Calculated properties

Crystal, Space group, Case, Method, E_vac − E_CBM [eV]
LuCuO3, Pnma, "(100) surface, 9.1 Å film", r²SCAN+D3(BJ)-ATM, 5.78